monoclinic ordered PbZr0.5Ti0.5O3 (space group Cm)
functional: r2SCAN meta-GGA
elastic constant (C11): 146 GPa
elastic constant (C12): 55.6 GPa
elastic constant (C13): 99.5 GPa
elastic constant (C22): 228 GPa
elastic constant (C23): 96.1 GPa
elastic constant (C33): 216 GPa

monoclinic AlBa2NdO5 (space group P21)
functional: r2SCAN meta-GGA
elastic constant (C11): 117 GPa
elastic constant (C12): 51.9 GPa
elastic constant (C13): 28.0 GPa
elastic constant (C22): 150 GPa
elastic constant (C23): 37.2 GPa
elastic constant (C33): 122 GPa

monoclinic Ca2CuO8Rh3 (space group Cm)
functional: PBEsol+U
elastic constant (C11): 196 GPa
elastic constant (C12): 122 GPa
elastic constant (C13): 77.2 GPa
elastic constant (C22): 257 GPa
elastic constant (C23): 86.1 GPa
elastic constant (C33): 160 GPa

Y2Ag2Te3S (space group Cm)
functional: r2SCAN+rVV10 and r2SCAN
elastic constant (C46): -3.8 GPa

monoclinic BHO4Zn2 (space group P21)
functional: r2SCAN meta-GGA
elastic constant (C44): 33.4 GPa
elastic constant (C55): 26.8 GPa
elastic constant (C66): 30.9 GPa
elastic constant (C15): 12.5 GPa
elastic constant (C25): 7.7 GPa
elastic constant (C35): 22.9 GPa

monoclinic AgAlSSe (space group Cc)
functional: r2SCAN meta-GGA
elastic constant (C46): -1.8 GPa

cubic Co3MnTe4 (space group P-43m)
functional: r2SCAN+U and PBEsol+U
elastic constant (C11): 43.4 GPa
elastic constant (C12): 18.1 GPa
elastic constant (C44): 19.6 GPa

orthorhombic BaMgPSbSr (space group Cmc21)
functional: r2SCAN+rVV10 and r2SCAN
elastic constant (C11): 83.6 GPa
elastic constant (C12): 28.8 GPa
elastic constant (C13): 27.8 GPa
elastic constant (C22): 62.3 GPa
elastic constant (C23): 21.8 GPa
elastic constant (C33): 62.9 GPa

orthorhombic As2S5 (space group Fdd2)
functional: r2SCAN+rVV10 and r2SCAN
elastic constant (C11): 15.6 GPa
elastic constant (C12): 3.0 GPa
elastic constant (C13): 5.9 GPa
elastic constant (C22): 56.7 GPa
elastic constant (C23): 3.5 GPa
elastic constant (C33): 13.9 GPa

C4H2N5O6Rb (space group Pc)
functional: r2SCAN+rVV10 and r2SCAN
elastic constant (C46): 1.4 GPa

cubic S4Tl3V (space group I-43m)
functional: r2SCAN+rVV10 and r2SCAN
elastic constant (C11): 60.6 GPa
elastic constant (C12): 14.7 GPa
elastic constant (C44): 3.9 GPa

rhombohedral AlPSi (space group R3m)
functional: r2SCAN meta-GGA
elastic constant (C11): 172 GPa
elastic constant (C12): 56.8 GPa
elastic constant (C13): 40.8 GPa
elastic constant (C33): 197 GPa
elastic constant (C44): 45.2 GPa
elastic constant (C14): 3.8 GPa

monoclinic O7Si2SnZr (space group C2)
functional: r2SCAN meta-GGA
elastic constant (C46): 29.9 GPa

rhombohedral BiFe2O6Sc (space group R3)
functional: r2SCAN+U and HSE06
elastic constant (C11): 294 GPa
elastic constant (C12): 148 GPa
elastic constant (C13): 98.0 GPa
elastic constant (C33): 208 GPa
elastic constant (C44): 67.4 GPa
elastic constant (C14): 7.9 GPa

orthorhombic AsIn3SSe2 (space group Pmn21)
functional: r2SCAN+rVV10 and r2SCAN
elastic constant (C44): 19.2 GPa
elastic constant (C55): 22.7 GPa
elastic constant (C66): 5.1 GPa

trigonal Mg3O14P2Pb3Te (space group P321)
functional: r2SCAN meta-GGA
elastic constant (C11): 112 GPa
elastic constant (C12): 56.6 GPa
elastic constant (C13): 57.1 GPa
elastic constant (C33): 143 GPa
elastic constant (C44): 26.0 GPa
elastic constant (C14): 8.1 GPa

Zn3In2Te6 (space group R3)
functional: r2SCAN+rVV10 and r2SCAN
elastic constant (C11): 66.6 GPa
elastic constant (C12): 27.7 GPa
elastic constant (C13): 16.8 GPa
elastic constant (C33): 79.2 GPa
elastic constant (C44): 15.1 GPa
elastic constant (C14): 0.0 GPa

monoclinic As2O9Te2 (space group Cc)
functional: r2SCAN meta-GGA
elastic constant (C44): 36.1 GPa
elastic constant (C55): 36.5 GPa
elastic constant (C66): 35.7 GPa
elastic constant (C15): -15.9 GPa
elastic constant (C25): -3.4 GPa
elastic constant (C35): -2.8 GPa

rhombohedral As4Ga4HgSe (space group R3m)
functional: r2SCAN+rVV10 and r2SCAN
elastic constant (C11): 125 GPa
elastic constant (C12): 40.7 GPa
elastic constant (C13): 37.8 GPa
elastic constant (C33): 150 GPa
elastic constant (C44): 32.6 GPa
elastic constant (C14): -11.2 GPa

monoclinic AsGa3Se3 (space group Cm)
functional: r2SCAN+rVV10 and r2SCAN
elastic constant (C44): 34.6 GPa
elastic constant (C55): 24.8 GPa
elastic constant (C66): 18.9 GPa
elastic constant (C15): -1.8 GPa
elastic constant (C25): 4.7 GPa
elastic constant (C35): -12.5 GPa

monoclinic CaCo2La3O8 (space group Cm)
functional: r2SCAN+U and HSE06
elastic constant (C11): 240 GPa
elastic constant (C12): 107 GPa
elastic constant (C13): 112 GPa
elastic constant (C22): 234 GPa
elastic constant (C23): 91.3 GPa
elastic constant (C33): 182 GPa

KBa2P5O15 (space group Pc)
functional: r2SCAN meta-GGA
elastic constant (C11): 72.5 GPa
elastic constant (C12): 25.9 GPa
elastic constant (C13): 34.7 GPa
elastic constant (C22): 65.3 GPa
elastic constant (C23): 31.7 GPa
elastic constant (C33): 57.9 GPa

AlPO4 (space group C2)
functional: r2SCAN meta-GGA
elastic constant (C44): 9.6 GPa
elastic constant (C55): 35.6 GPa
elastic constant (C66): 24.3 GPa
elastic constant (C15): -10.6 GPa
elastic constant (C25): 5.9 GPa
elastic constant (C35): -4.7 GPa

cubic AgBi5Se8 (space group F-43m)
functional: r2SCAN+rVV10 and r2SCAN
elastic constant (C11): 58.1 GPa
elastic constant (C12): 48.3 GPa
elastic constant (C44): 7.8 GPa